Simulation summary

Formula, Method, Remark, Electron barrier from the lower sheet into the upper [eV]
GeI2 on MoTe2, r2SCAN+rVV10 with HSE06 band edges, -, 0.100
2D heterostructure SnSb2Te4/PtSTe, r2SCAN+rVV10 with HSE06 band edges, -, -0.611
2D heterostructure MoS2/SbI3, r2SCAN+rVV10 with HSE06 band edges, -, -0.116
2D heterostructure Mo0.75W0.25Te2/GaS, r2SCAN+rVV10 with HSE06 band edges, -, -0.125
2D heterostructure ZrSeS/MoTeSe, r2SCAN+rVV10 with HSE06 band edges, -, -0.657
2D heterostructure WTe2/WSSe, r2SCAN+rVV10 with HSE06 band edges, -, -0.257
ZrS3 on GeH, r2SCAN+rVV10 with HSE06 band edges, "unreliable, as it has next to no gap", -1.417
2D heterostructure HfSe2/MoSi2N4, r2SCAN+rVV10 with HSE06 band edges, -, -1.174